First-principles data

At the HSE level, Sc on Hf's site next to interstitial Li in monoclinic HfO2 (space group P21/c) (in its lowest form at each charge) (remark: the supercell may bias an open shell's anisotropy; not checked against measurements) shows a (+1/0) charge transition level above the VBM at -1.5% hydrostatic volume change of 0.342 eV, a (+1/0) charge transition level above the VBM at +1.5% hydrostatic volume change of 0.343 eV, an ε(+1/0) − E_VBM at -2% biaxial (001) strain of 0.377 eV, an ε(+1/0) − E_VBM at +2% biaxial (001) strain of 0.328 eV, a defect level E(+1/0) − E_v, uniaxially stressed along [100] to -1% strain of 0.358 eV and a defect level E(+1/0) − E_v, uniaxially stressed along [100] to +1% strain of 0.308 eV.